First-principles data

clean TiN(100), reaction MoCl5 → MoCl5* (between the inhibitors) at a full inhibitor layer of 1,2-ethanedithiol (bound by ethanedithiol → C2H5S2* + ½ H2; 3.4 per nm²), slab cell with a surface area of 1.78 nm²; rev-vdW-DF2//r2SCAN+rVV10 (remark: not checked against measurements; its electronic state is in doubt; the adsorbed precursor is ionized, so this holds only at about one per cell; the inhibitors move aside, over an unknown barrier; the reference layer relaxed to a lower form; the top may be a constrained point on the way into the layer); transition-state energy relative to the adsorbed state: 0.45 eV